crystal & symmetry & case & functional & ionization energy [eV] \\
\hline
(10-1) monoclinic InV3O9 surface & C2/m, monoclinic & - & r²SCAN+rVV10 & 7.5 \\
(001) monoclinic K2Mn3Fe2O10 surface & C2/m, monoclinic & - & r²SCAN+U & 2.9 \\
Cs2TlInAs2 & Ibam & (010) surface & r²SCAN+rVV10 & 1.4 \\
(101) tetragonal Sr4AgHgSnSb surface & P4/mmm, tetragonal & - & DFT (r2SCAN) & 2.7 \\
(0001) trigonal TeS2 surface & P-3m1, trigonal & - & r²SCAN+rVV10 & 6.1 \\
(101) tetragonal NaZn2AlTe4 surface & I-42m, tetragonal & - & r²SCAN+rVV10 & 5.1 \\
(110) cubic MgCuP surface & F-43m, cubic & - & DFT (r2SCAN) & 3.8 \\
(10-14) rhombohedral AcGaO3 surface & R-3c, rhombohedral & - & DFT (r2SCAN) & 6.2 \\
(10-10) hexagonal FeAl3N4 surface & P63mc, hexagonal & - & DFT (r2SCAN) & 5.0 \\
(11-2) monoclinic Ba3Ca2Ge2N6 surface & C2/m, monoclinic & - & DFT (r2SCAN) & 2.4 \\
(001) CaC2-type BaO2 surface & - & - & r²SCAN+rVV10 & 4.6 \\
(103) tetragonal CuAlSi2As4 surface & P-42c, tetragonal & - & DFT (r2SCAN) & 5.0 \\
(11-20) hexagonal BeSe surface & P63mc, hexagonal & - & r²SCAN+rVV10 & 6.3 \\
Ba3Ag2Si2Te8 & I-42d & (001) surface & r²SCAN+rVV10 & 5.2 \\
(0001) hexagonal BaTe2 surface & P63/mmc, hexagonal & - & r²SCAN+rVV10 & 5.1 \\
(201) orthorhombic LuS2 surface & Pnma, orthorhombic & - & r²SCAN+rVV10 & 4.8 \\
(102) tetragonal MgGa2SnN4 surface & I-42m, tetragonal & - & DFT (r2SCAN) & 5.1 \\
(010) orthorhombic Cs3InBiAs surface & Ima2, orthorhombic & - & r²SCAN+rVV10 & 2.2 \\
(301) orthorhombic Al3Te5 surface & Pnnm, orthorhombic & - & DFT (r2SCAN) & 5.2 \\
KZnInSbAs & Pnma & (010) surface & r²SCAN+rVV10 & 4.2 \\
(120) tetragonal ordered Mg0.2Zn0.8Te surface & I-4, tetragonal & - & DFT (r2SCAN) & 5.5 \\
(100) tetragonal Si(SeO3)2 surface & P42/m, tetragonal & - & r²SCAN+rVV10 & 8.2 \\